r²SCAN gives TaNi3 in Pm-3m (lattice fixed to that of TaRh3) a largest local spin magnetic moment μ_spin of 0.218 Bohr magnetons.

HSE03 gives CuMoO4 in Cmcm (uniaxial strain ∥ [100]: +2.4%) a largest local spin magnetic moment μ_spin of 0.769 Bohr magnetons.

HSEsol gives V2Si2O7 in Fd-3m a largest local spin magnetic moment μ_spin of 1.899 Bohr magnetons.

rMS-RPBEl gives InMnVF6 in P312 (uniaxial strain ∥ [11-20]: -3.6%) a largest local spin magnetic moment μ_spin of 4.613 Bohr magnetons.

HSE06 gives PbMn2F6 in P-31m a largest local spin magnetic moment μ_spin of 4.645 Bohr magnetons.

r²SCAN gives GdAgO2 in P63/mmc a largest local spin magnetic moment μ_spin of 6.742 Bohr magnetons.

GGA-PBEsol predicts that Sr3MnN3 in Cmcm has a largest local spin magnetic moment μ_spin of 1.500 Bohr magnetons.

PBEsol+U predicts that CrAlF6 in P4/mmm (parallel (FM) spin order) has a largest local spin magnetic moment μ_spin of 2.916 Bohr magnetons.